Simulation summary

Task: estimate the PBEsol result for Ga2NiIr2Ti3Si (Amm2).
Answer: transverse speed of sound in a polycrystal 3.130 km/s and elastic Debye temperature 430.7 K

Task: estimate the SevenNet-0 (machine-learned potential) result for Y6NiPt3Ag6 (P-6).
Answer: transverse speed of sound in a polycrystal 1.577 km/s and elastic Debye temperature 189.1 K

Q: What does r2SCAN give for K4Cs4TeSe3 (I4mm)?
A: The transverse speed of sound in a polycrystal is 1.328 km/s and the elastic Debye temperature is 127.3 K.

Q: What does SevenNet-0 (machine-learned potential) give for AuCu3ScCa3 (I4/mmm)?
A: The transverse speed of sound in a polycrystal is 1.909 km/s and the elastic Debye temperature is 229.4 K.

Task: estimate the SevenNet-l3i5 (machine-learned potential) result for RbMn4CrS8 (Cm).
Answer: transverse speed of sound in a polycrystal 2.221 km/s and elastic Debye temperature 265.7 K

Q: What does PBEsol give for PbK2SSe (P21/m)?
A: The transverse speed of sound in a polycrystal is 1.351 km/s and the elastic Debye temperature is 136.8 K.

Task: estimate the MEAM (force field) result for Ni6Co6FeMn (P-6).
Answer: transverse speed of sound in a polycrystal 3.135 km/s and elastic Debye temperature 466.8 K

Q: What does PET-OMAD-S (machine-learned potential) give for Lu4ScLa3S12 (Pm)?
A: The transverse speed of sound in a polycrystal is 1.755 km/s and the elastic Debye temperature is 207.2 K.